[r²SCAN+rVV10] LaMnInS₃ (P2₁/m, No. 11): m_e* (DOS) = 4.4 m0, conduction band effective density of states N_c at 300 K = 2.3e+20 cm⁻³, energy distance to the next-lowest conduction band with the same spin orientation = 0.14 eV, m_h* = 1.7 m0, m_dh* = 1.9 m0, N_v at 300 K = 6.7e+19 cm⁻³
[r²SCAN+U] Ca2CrF6 (P42/mnm): m_e* (DOS) = 2.3 m0, conduction band effective density of states N_c at 300 K = 8.8e+19 cm⁻³, energy distance to the next-lowest conduction band with the same spin orientation = 0.00 eV, energy of the opposite-spin conduction band minimum above the CBM = 0.78 eV, m_dh* = 30 m0, N_v at 300 K = 4.1e+21 cm⁻³